Computed values

crystal & system & functional & remark & log10 of the ZPE-corrected forward rate constant in s⁻¹ at 125 °C & log10 of the ZPE-corrected forward rate constant in s⁻¹ at 400 °C & log10 k_r (s⁻¹, ZPE-corrected, T = 125 °C) & log10 k_r (s⁻¹, ZPE-corrected, T = 400 °C) \\
\hline
normal Si–Si bond in the vicinity of the Si(001)-SiO2 interface (model no. 2) & 1.9 Å into the Si from interface 1, total charge 0, reaction: Si-Si + HCl → Si-Cl + H-Si & RPBE + transition-state theory with a kT/h prefactor & one path at one site in one model; not checked against measurements & 4.4 & 8.1 & -1.9 & 4.4 \\
near-interface Ge dangling bond with three Ge–Si back bonds in the SiO2/unstrained Si0.75Ge0.25(001) system & 0.5 Å into the Si0.75Ge0.25 from interface 2, total charge +1, reaction: Ge-H + H on an anion → bare Ge + H2 & HSE06 + transition-state theory with a kT/h prefactor & one path at one site in one model; may include a change elsewhere in the stack; this method missed its lab check & 6.4 & 9.3 & 9.6 & 11.2 \\